First-principles data

According to SG4, BaSrZn2Sn2 [P-3m1] has a formation energy of -0.5 eV/atom. At the PBEsol level, Ga4AlAs5 [I-4] shows a formation energy of -0.3 eV/atom. At the LDA level, GaBiS4 [Cmmm] shows a formation energy of -0.1 eV/atom. At the LDA level, Mo2TiSe6 [C2/m] (remark: doubtful: it includes the strain energy of another functional's geometry) shows a formation energy of -0.7 eV/atom. At the optB86b-vdW level, Pb2MgSn2S5 [R-3m] (remark: doubtful: it includes the strain energy of another functional's geometry) shows a formation energy of -0.8 eV/atom. At the LDA level, V5Ir [Cmmm] (remark: doubtful: it includes the strain energy of another functional's geometry) shows a formation energy of -0.3 eV/atom. At the PBEsol level, La2Al2SeS3 [Cm] shows a formation energy of -1.5 eV/atom. At the HSE06 level, Sr2YScPt4Zn2 [C222] shows a formation energy of -0.9 eV/atom.